Computed values

Crystal  Symmetry  Case  Theory  Remark  Result
amorphous Ga-Zn-O with Ga:Zn = 2:1  -  Ga atom (bonded to 4 O; 3.47 Å from the defect) at interstitial H (charge -1; as a hydroxyl; nearest metals Ga at 2.5 Å, Ga at 2.5 Å, Ga at 2.6 Å, Ga at 3.0 Å and Ga at 3.1 Å)  DFT-r2SCAN  not checked against measurements; a learned potential made the glass; metals trap two of the electrons; includes a lasting rearrangement of the glass; without the cell's charged background, about 0.2 eV higher per unit of positive charge; with the core hole its sign may differ  initial-state Ga 1s core-level binding energy shift relative to the Ga average in the defect-free film 0.06 eV; initial-state ΔBE(Ga 1s) vs. the same atom without the defect -0.10 eV
hexagonal IrAl3  P6_3/mmc  suspended 0.45 nm diameter [0001]-oriented nanowire, 8 atoms per repeat, as Al6Ir2  DFT-r2SCAN  -  proportion of bulk bonds up to 3.06 Å long missing from the unrelaxed as-cut structure 57 %; ratio of undercoordinated to total atoms N_uc/N_tot for the ideal bulk truncation 100 %